Calculated properties

Within r²SCAN, BaLu2O4 (space group #227) (T = 600 K) is found to have a κ_L of 3.8 W m-1 K-1, an isotopically pure lattice thermal conductivity of 3.8 W m-1 K-1, a lattice contribution to the thermal conductivity with 100 nm grains of 2.7 W m-1 K-1, a lattice thermal diffusivity of 1.6 mm²/s, a volumetric heat capacity at constant volume of 2.36 MJ/(m³ K) and an anharmonic linewidth/frequency (heat-capacity-weighted, %) of 6.2.
Within r²SCAN, Na5InS4 (space group P21/m) (at 300 K) is found to have a κ_L,a of 0.86 W m-1 K-1, a κ_L,b of 0.97 W m-1 K-1 and a κ_L,c of 0.90 W m-1 K-1.
Within r²SCAN, Cs2Al2Sb2O7 (space group P-3m1) (at 600 K) is found to have a κ_L,a of 1.8 W m-1 K-1, a κ_L,b of 1.8 W m-1 K-1 and a κ_L,c of 0.66 W m-1 K-1.
K4CdCl6 (space group R-3c) (at 300 K) was studied in r²SCAN+rVV10, where its κ_L equals 0.68 W m-1 K-1, its isotopically pure lattice thermal conductivity equals 0.68 W m-1 K-1, its lattice contribution to the thermal conductivity with 100 nm grains equals 0.63 W m-1 K-1, its lattice thermal diffusivity equals 0.47 mm²/s, its volumetric heat capacity at constant volume equals 1.44 MJ/(m³ K) and its anharmonic linewidth/frequency (heat-capacity-weighted, %) equals 6.3.